Calculated properties

third transition state in the aqueous cleavage of the Si-Si bond of SiH(OSiH3)2-SiH3 (a cluster model of silicon's native oxide) by HF2⁻, 3 further explicit waters, etchant at 1 mol/L, associative path; at this point: 2 H transfers / B3LYP-D4/C-PCM / length of the Si–Si bond to the leaving group: 4.061 Å / abs(ν_imag): 329 cm^-1
the second transition state in the aqueous cleavage of the Si-Si bond of SiH2F-SiH3 (a cluster model of silicon) by F⁻, 3 further explicit waters, etchant at 1 mol/L, associative path; at this point: Si-Si breaks / B3LYP-D4/C-PCM / length of the Si–Si bond to the leaving group: 3.441 Å / abs(ν_imag): 48 cm^-1
third transition state in the aqueous cleavage of the Si-Si bond of Si(SiH3)F2-SiH3 (a cluster model of silicon) by HF2⁻, 3 further explicit waters, etchant at 1 mol/L, associative path; at this point: Si-Si breaks / B3LYP-D4/C-PCM / length of the Si–Si bond to the leaving group: 3.509 Å / abs(ν_imag): 58 cm^-1
the second intermediate in the aqueous cleavage of the Si-Si bond of SiH2(OH)-SiH2OH (a cluster model of silicon) by HF2⁻, 3 further explicit waters, etchant at 1 mol/L, associative path; at this point: with the bond broken and a new group on the center / B3LYP-D4/C-PCM / length of the Si–Si bond to the leaving group: 4.162 Å / Si–F distance to the incoming group: 1.631 Å / angle between the newly formed bond and the leaving-group bond: 99 °
the first transition state in the aqueous cleavage of the Si-Si bond of Si(OSiH3)(SiH3)2-SiH3 (a cluster model of silicon under its native oxide) by HF2⁻, 3 further explicit waters, etchant at 1 mol/L, direct path with no adduct; at this point: Si-F forms, Si-Si breaks and H transfer / B3LYP-D4/C-PCM / length of the Si–Si bond to the leaving group: 3.025 Å / abs(ν_imag): 104 cm^-1 / r(Si–F, forming): 1.669 Å / angle θ between the incipient bond and the bond to the leaving group (LG): 75 °
the second intermediate in the aqueous cleavage of the Si-Si bond of Si(SiH3)(OH)2-SiH3 (a cluster model of silicon) by HF2⁻, 3 further explicit waters, etchant at 1 mol/L, associative path; at this point: with the bond broken and a new group on the center / B3LYP-D4/C-PCM / length of the Si–Si bond to the leaving group: 4.148 Å / Si–F distance to the incoming group: 1.631 Å / angle between the newly formed bond and the leaving-group bond: 142 °
first intermediate in the aqueous oxidation of the Si-Si bond of SiF-Si across the dimer of a nine-atom cage cut from Si(100) and capped with H (a cluster model of silicon) by HO2⁻, 3 further explicit waters, etchant at 1 mol/L, multistep oxidation; at this point: adduct / B3LYP-D4/C-PCM / length of the Si–Si bond to the leaving group: 2.388 Å / Si–O distance to the incoming group: 1.703 Å / angle between the newly formed bond and the leaving-group bond: 126 °
intermediate in the aqueous cleavage of the Si-Si bond of SiHF2-SiH3 (a cluster model of silicon) by water, 3 further explicit waters, in pure water, associative path; at this point: adduct / B3LYP-D4/C-PCM / length of the Si–Si bond to the leaving group: 2.356 Å / Si–O distance to the incoming group: 1.714 Å / angle between the newly formed bond and the leaving-group bond: 117 °
second intermediate in the aqueous cleavage of the Si-Si bond of SiH3-SiH3 (a cluster model of silicon) by F⁻ with NH4⁺, 3 further explicit waters, etchant at 1 mol/L, its parts already together, associative path; at this point: with the bond broken and a new group on the center / B3LYP-D4/C-PCM / length of the Si–Si bond to the leaving group: 4.059 Å / Si–F distance to the incoming group: 1.663 Å / angle between the newly formed bond and the leaving-group bond: 92 °
transition state of the gas-phase reaction Ru(C2H5)Cp(CO) + Si(OH)3(Si(OH)3) → Ru(Si(OH)3)2(C2H5)Cp(CO), singlet path; second reactant: a molecular model of an oxygen vacancy, which is an Si-Si bond; surface modeled: silica / ωB97X-D3(BJ) / interatomic distance of the Si–Si bond undergoing cleavage: 2.37 Å / Mayer bond order of the breaking Si-Si bond: 0.78 / Ru-Si distance (shorter forming bond): 2.88 Å / Ru-Si Mayer bond order (shorter forming bond): 0.28 / Ru-Si distance (longer forming bond): 2.97 Å / Ru-Si Mayer bond order (longer forming bond): 0.18
first intermediate in the aqueous cleavage of the Si-Si bond of SiH(OH)-SiH2 in the ring SiH(OH)(SiH2)3 (a cluster model of amorphous silicon) by OH⁻, 3 further explicit waters, etchant at 1 mol/L, associative path; at this point: adduct / B3LYP-D4/C-PCM / length of the Si–Si bond to the leaving group: 2.349 Å
first transition state in the aqueous cleavage of the Si-Si bond of Si(SiH3)2(OH)-SiH3 (a cluster model of silicon) by HF, 3 further explicit waters, etchant at 1 mol/L, associative path; at this point: Si-F forms and 2 H transfers / B3LYP-D4/C-PCM / length of the Si–Si bond to the leaving group: 2.398 Å / abs(ν_imag): 123 cm^-1 / r(Si–F, forming): 2.133 Å / angle θ between the incipient bond and the bond to the leaving group (LG): 174 °